Calculations on Co4Ga3Ge (R3) with DFT-r2SCAN yield an average Bader volume per Co atom of 11.9 Å3, an average Bader volume per Ga atom of 12.0 Å3 and an average Bader volume per Ge atom of 13.7 Å3.

Calculations on GeTeZr2 (R3m) with DFT-r2SCAN yield a perceptual lightness L* of 74, a CIELAB a* (+ red, − green) of -1, a CIELAB b* of 2 and a C*ab of 2.

Calculations on Au3Cu7Ga4 (C2/m) with DFT-r2SCAN yield an unscreened free-carrier plasma energy ħω_p of 6.83 eV, a lowest of the three principal unscreened plasma energies of 6.40 eV, an energy of the lowest-lying plasmon of 13.91 eV, a plasmonic figure of merit −ε′/ε″ at 633 nm of 0.72, a solar energy absorption of an opaque layer of 27 % and a T_vis of a 10 nm film of 30 %.

With DFT-r2SCAN, we obtain for Al12CaNi6 (R-3m) a width of the hyperbolic region of 0.00 eV and a mean imaginary part of the interband dielectric function from 800 to 2500 nm of 45.

Calculations on CaCu2Zn10 (Fmmm) with DFT-r2SCAN yield a Ca-3d N(EF) per eV per Ca atom of 0.96, a Cu-3d N(EF) per eV per Cu atom of 0.11 and a Zn-3d N(EF) per eV per Zn atom of 0.009.

With DFT-r2SCAN, we obtain for CuMnZr6 (I4/mmm) a magnetization M of 0.28 μ_B/atom.

Calculations on RbGaS2 (C2/c) with r²SCAN+rVV10 yield an avg. Bader charge (Rb) of 0.83 e, an avg. Bader charge (Ga) of 1.31 e and an avg. Bader charge (S) of -1.07 e.

Calculations on Cu4Ge4Tm3 (Immm) with DFT-r2SCAN yield an elastic constant C11 of 217 GPa, an elastic constant C12 of 74.5 GPa, an elastic constant C13 of 55.2 GPa, an elastic constant C22 of 194 GPa, an elastic constant C23 of 60.1 GPa and an elastic constant C33 of 223 GPa.

With DFT-r2SCAN, we obtain for Al2GaRhSc3Si2 (Amm2) a B0 of 118 GPa.

With DFT-r2SCAN, we obtain for Fe5Si (Cmmm) a C_abs/V of a small sphere in water (400–700 nm) of 16 μm²/μm³ and a C_abs/V of a small sphere in water (700–1350 nm) of 5.3 μm²/μm³.

With DFT-r2SCAN, we obtain for YPd2In5 (Immm) a nearest-neighbour Pd–In distance of 2.67 angstrom and a nearest-neighbour Y–Pd distance of 3.19 angstrom.

Calculations on Mo3NbW (C2/m) with DFT-r2SCAN yield a ΔHf of -0.05 eV/atom.

In experiments on YbIn2S4 (hexagonal), the density is 5.46 g/cm³ (single crystal, X-ray density). Calculations on YbIn2S4 (Cccm) with DFT-r2SCAN yield a shear modulus of 19.9 GPa, an elastic modulus of 51.6 GPa, a Poisson coefficient of 0.30, a mass per unit volume of 5.28 g cm⁻³, a bulk modulus of 40.4 GPa and a universal anisotropic index of 1.5.

Calculations on Au4Ba5Zn (P4/mmm) with DFT-r2SCAN yield a Ba 5p electron count per atom (filled states) of 6.0, a centroid of the occupied Ba 5p PDOS (EF = 0) of -14.29 eV, an Au 5d electron count per atom (filled states) of 9.9, a centroid of the occupied Au 5d PDOS (EF = 0) of -4.55 eV, a Zn 3d electron count per atom (filled states) of 10 and a centroid of the occupied Zn 3d PDOS (EF = 0) of -7.23 eV.

Calculations on Y6ZnTe2 (Pnma) with r²SCAN+rVV10 yield a nearest-neighbour Y–Zn distance of 2.97 angstrom and a nearest-neighbour Y–Te distance of 3.08 angstrom.

Calculations on Ni3Sc3Zn8 (Immm) with DFT-r2SCAN yield a R at λ = 450 nm of 53 %, a R at λ = 550 nm of 61 %, a R at λ = 633 nm of 66 % and a R at λ = 650 nm of 67 %.